Calculated properties

LaMn4Si2 [Cmmm]; DFT (r2SCAN); maximum atomic magnetic moment μ_max 3.75 μB; magnetization 0.00 T; absolute value of the spin polarization at EF 0.00 %
Ca4Al2Si2O11 [C2]; DFT (r2SCAN); bulk modulus 153 GPa
K2LiAlH6 [R-3m]; the RPA on a reaction (on r2SCAN's orbitals); average H2 desorption energy for complete release (RPA) 1.09 eV per molecule
NaMnO2 [Pmmn]; r2SCAN+U; density 4.23 g cm⁻³; energy relative to the most stable decomposition products -65 meV atom⁻¹ [observed: density = 4.2 g/cm³ (β)]
AgSbTe [Pnma]; hybrid DFT (HSE06); bulk modulus K at the HSE06 level 36.7 GPa; shear modulus (HSE06) 12 GPa; modulus of elasticity (HSE06) 32 GPa
CaIr3B2 [P6/mmm]; DFT (r2SCAN); elastic shear modulus 141 GPa; elastic modulus 355 GPa
Fe6AlGe [P4/mmm]; PBEsol+DMFT at 600 K with a fixed double counting; magnetic-ion character at the poorer band edge in DMFT, set to 0 if gapless or if a wide band determines the gap 0.00 %; DMFT lasting moment m averaged over the Fe sites 1.68 μB
ScCo4Ge6 [I-42m], (1 1 1) face, NSP calculation; DFT (r2SCAN); γ_surf 1.41 J/m2
Mn2VO3(PO4) [Cm]; r2SCAN+U; total magnetic moment per atom 0.91 μB per atom
MgNi4O8 [R-3m]; r2SCANh; heat of formation -1.34 eV/atom
LaMn6Ge6 [Cmmm]; DFT (r2SCAN); average volume per atom 16.6 Å³ per atom
Li4FeSbO6 [C2]; r2SCAN+U; bulk modulus 105 GPa